alpha-B, -2.4% biaxial strain parallel to (0001); GGA-PBEsol (remark: without LO-TO splitting); ω_max(Γ) 1210 cm-1
TiMoRu (space group P4/nmm); GGA-PBEsol (remark: without LO-TO splitting); ω_max(Γ) 302 cm-1